WC predicts that BiInCu₄ [F4̄3m] has a ΔE_f of 0.09 eV per atom.